DFT (r2SCAN) gives a neutral Ni vacancy (5-fold site) in nickel silicide Ni5Si3 (P63/mcm) (32-atom host supercell, Ni-rich regime) a formation energy E_f of 1.1 eV.
DFT (r2SCAN) predicts that the (100) facet of Sc2MoGa5 intermetallic (I4mm) (15.3 Å thick film) has a WF of 4.4 eV.
DFT (r2SCAN) predicts that the (010) facet of ordered Hg0.4Zn0.6S0.4Te0.6 (Imm2) (8.5 Å thick film) has a surface energy σ of 0.2 J m⁻².
DFT (PBEsol) gives the barium bismuth antimonide Ba4Bi7Sb (P2/m) a cell volume per atom of 35 A^3/atom.
hybrid DFT (HSE06) gives a neutral Pd vacancy in HfPd2In (P4/mmm) (32-atom cell) a N(E) within ~0.4 eV of E_F of 0.369 states/eV per atom.
HSE12 gives the (010) facet of ordered GaP0.8Sb0.2 (Cm) (3.9 Å thick film) a calculated direct gap E_g,dir of 2.805 eV.
DFT (LDA) predicts that In2AlN2As (Imm2) has a calculated band gap E_g of 0.0 eV.
DFT (r2SCAN) gives the (110) facet of MnPd3Al4 intermetallic (P4/mmm) (6.3 Å thick film) (remark: doubtful) a surface energy σ of 1.4 J m⁻².
SevenNet-0 (machine-learned potential) predicts that neutral O at an interstitial site in Zr5In3 intermetallic (P63/mcm) (32-atom host supercell, In-rich regime) has a formation energy E_f of -4.5 eV.
r²SCAN+rVV10 gives P substituting for O (3-fold site) in CoSO4 (Pnma) (1 in 32) (remark: not the ground state) a substitution energy E_sub of 5.0 eV.
DFT (r2SCAN) predicts that a neutral S vacancy (site 2 of 4) in niobium indium sulfide Nb6InS8 (P3) (30 atoms per supercell) has an average outward displacement of the defect's nearest neighbors of 0.011 angstrom and a max. displacement of host atoms of 0.088 angstrom.
r²SCAN-L predicts that the platinum fluoride PtF3 (P321) (remark: doubtful: it includes the strain energy of another functional's geometry) has a formation enthalpy of -1.2 eV per atom.
SevenNet-0 (machine-learned potential) predicts that substitutional N on the O site (2-fold site) in NaInGe2O6 (C2/c) (1 of 24 replaced) has a substitution energy E_sub of 4.5 eV.
hybrid DFT (HSE06) predicts that the (100) surface of YCo2Ge2 (P4/nmm) (8.0 Å film) (remark: doubtful: it includes the strain energy of another functional's geometry) has a surface energy σ of 1.7 J m⁻².
DFT (r2SCAN) gives the (100) facet of ordered BaS0.2Se0.8 (Immm) (4.6 Å thick film) a surface energy σ of 0.5 J m⁻².
PET-MAD-S 1.6 (machine-learned potential) gives Ba2MgS2I2 (I4/mmm) a formation enthalpy of -2.2 eV per atom.
optB86b-vdW gives the (100) facet of lanthanum palladium nickel germanide LaPdNiGe2 (P4/nmm) (8.4 Å thick film) a N(E) within ~0.2 eV of E_F of 0.500 states/eV per atom.
AM05 predicts that the (10-11) facet of potassium ruthenium oxide KRuO3 (R-3m) (13.4 Å thick film) (remark: doubtful: it includes the strain energy of another functional's geometry) has a surface energy σ of 0.5 J m⁻².
DFT (r2SCAN) predicts that substitutional F on the O site (site 1 of 2) in CaZn2TeO6 (R3) (1 of 24 replaced) has a substitution energy E_sub of -0.4 eV.
r²SCAN+rVV10 gives Fe substituting for Si in Cr3Si (Pm-3n) (1 in 8) a N(E) within ~0.4 eV of E_F of 0.667 states/eV per atom, a spin polarisation in the vicinity of the Fermi level of -2.85 %, a total spin magnetic moment of the cell of 3.047 μ_B and a max. atomic spin moment m_s of 2.502 μ_B.
DFT (PBEsol) gives substitutional Si on the Ge site (6-fold site) in titanite-type CaGe2O5 (C2/c) (1 of 8 replaced) a substitution energy E_sub of -2.9 eV.
hybrid DFT (HSE06) gives the iridium nitride IrN2 (P21/c) a calculated maximum bandgap in the neighbourhood of the Fermi energy of 1.183 eV and a calculated HOMO-LUMO gap of 1.183 eV.
r²SCAN+SOC predicts that a neutral Au vacancy (10-fold site) in Au6Cu intermetallic (P4/mmm) (28 atoms per supercell) has a N(E) within ~0.4 eV of E_F of 0.288 states/eV per atom.
DFT (r2SCAN) gives substitutional Ir on the Co site in CoPtNi2Al4 intermetallic (P4mm) (1 of 4 replaced) (remark: doubtful: it includes the strain energy of another functional's geometry) a substitution energy E_sub of -0.8 eV.